[r2SCAN] ordered BeGeAs0.5P1.5 in C2, No. 5: formation energy = -0.31 eV per atom